Simulation summary

Crystal  Case  Theory  Remark  Isotropic ⁹¹Zr hyperfine coupling a [MHz]
monoclinic zirconia  lanthanum–nitrogen defect pair (La_Zr–N_O), charge +1, spin 1/2, on the O site with 3 Zr at a mean 2.09 Å, about C1 symmetry, nucleus: Zr with 7 O at 2.04 to 2.31 Å, 3.15 Å from the atom with the most spin  PBEsol on HSE06 geometries  the isotropic part is numerically unsure by about 3 MHz; the isotropic part lacks core polarization  -17.4